DFT results

At the HSE06 level, Sc2Se3 (P21/m) shows a calculated band gap of 1.9 eV. Experiment gives Sc2Se3 (Fddd) a band gap of 2.13 eV.